Formula	Symmetry	System	Method	Remark	Thermopower at 600 K for a doping level of 1e+18 cm⁻³ [uV/K]	Thermopower at 600 K for a doping level of 1e+19 cm⁻³ [uV/K]	Thermopower at 600 K for a doping level of 1e+20 cm⁻³ [uV/K]	Thermopower at 600 K for a doping level of 1e+21 cm⁻³ [uV/K]
ErAgSn	P63mc	electrons	r2SCAN+SOC	The undoped crystal's own electrons and holes change the coefficient by 10 μV/K or more up to 10²¹ per cm³ at 300 K, up to 10²¹ at 600 K and up to 10²¹ at 900 K, and the second set's often at heavier doping and lower temperature too. Those values hang on the overlap, and on giving electrons and holes the same relaxation time. r2SCAN can close a real gap. In the DFT code and without spin-orbit coupling, HSE06 gives these bands no gap	-25	-25	-26	-25
Ca2AgSi3	Fmmm	electrons	r2SCAN+SOC	The undoped crystal's own electrons and holes change the coefficient by 10 μV/K or more up to 10²⁰ per cm³ at 300 K, up to 10²¹ at 600 K and up to 10²¹ at 900 K, and the second set's often at heavier doping and lower temperature too. Those values hang on the overlap, and on giving electrons and holes the same relaxation time. r2SCAN can close a real gap. HSE06 gives these bands no gap	-10	-10	-10	-23